Computed values

| crystal | symmetry | case | functional | avg. 1NN radial relaxation around the defect (+ outward, − inward) [angstrom] | maximum displacement of a host atom from its unrelaxed position [angstrom] |
|---|---|---|---|---|---|
| LaAuAl | Imm2 | neutral La vacancy (12-fold site), 24-atom cell | DFT (r2SCAN) | -0.051 | 0.186 |
| Ba2SrZn2Ga2 | R-3m | neutral Sr monovacancy (VSr), 28 atoms per supercell | DFT (r2SCAN) | -0.014 | 0.116 |
| Zr3Ta4C7 | P-1 | neutral Zr monovacancy (VZr) (site 2 of 2), 42 atoms per supercell | DFT (r2SCAN) | 0.103 | 0.119 |
| Hf2ZrInC | P4/mmm | neutral Hf monovacancy (VHf), 30 atoms per supercell | DFT (r2SCAN) | 0.016 | 0.236 |
| MnTi2O4 | I41/amd | neutral Ti vacancy, 28-atom cell | DFT-PBEsol | 0.176 | 0.250 |
| La2Ir4SbAs3 | P-4m2 | neutral Ir vacancy (site 2 of 3), 30-atom cell | DFT (r2SCAN) | -0.067 | 0.139 |
| YCrO4F | C2/m | neutral O monovacancy (VO) (site 1 of 3), 28 atoms per supercell | hybrid DFT (HSE06) | 0.309 | 0.320 |
| SnGe5Si8 | Cm | neutral Sn-on-Ge antisite (next to 1 Ge, 1 Si and 2 Sn), 28-atom cell | DFT (r2SCAN) | 0.129 | 0.152 |